Computed values

## CsNbCl6 in F-43m
PET-OMat-S (machine-learned potential) results
mean atomic volume: 37.7 Å^3/atom

## SnHg3S4 in P-43m
PBEsol results
mean atomic volume: 27.1 Å^3/atom

## ordered InP0.4As0.6 in I-4m2, +1.6% biaxial strain in the (110) plane
HSE06 results
mean atomic volume: 27.7 Å^3/atom

## Lu2In2SeS5 in Cm
HSE06+D3 results
mean atomic volume: 25.4 Å^3/atom

## ZrMn2Cd3 in P4/mmm
PBEsol results
mean atomic volume: 18.0 Å^3/atom

## ordered Ag2CdSi0.5Ge0.5S4 in Pm, +1% biaxial strain in the (001) plane
HSE06 results
mean atomic volume: 23.1 Å^3/atom

## HfZr2NbS8 in I4/mmm
MACE-MPA-0 (machine-learned potential) results
mean atomic volume: 19.9 Å^3/atom

## Be3Zn3S4Te2 in P3m1, +0.75% biaxial strain in the (0001) plane
PBEsol results
mean atomic volume: 19.5 Å^3/atom